Simulation summary

At the DFT (r2SCAN) level, Sr2Au10AlGa (P-4m2) shows a density of states within about 0.4 eV of the Fermi energy of 0.314 states/eV per atom.
At the TASK level, LuTi3C3 (Cc) shows a density of states within about 0.4 eV of the Fermi energy of 0.527 states/eV per atom.
At the DFT (r2SCAN) level, Ti4InAs3 (P63/mmc) (+3% equibiaxial strain in (11-20), other strain components zero) shows a density of states within about 0.4 eV of the Fermi energy of 0.700 states/eV per atom, an energy relative to the unstrained structure of 22.64 meV atom⁻¹ and an average of the two in-plane principal stresses (tension taken as positive) of 6.450 GPa.
At the WC level, ZrCoGe (Pnma) (under biaxial strain of +1% in the (001) plane) shows a density of states within about 0.4 eV of the Fermi energy of 0.728 states/eV per atom.